Computed values

compound, space group, case, theory, result
TiHf2C3, P-3m1, -, GGA-PBE, computed band gap 0.00 eV
MnVSi2, P21, "(100) surface, 4.6 Å film", GGA-PBE, largest spin moment on one atom 0.001 μB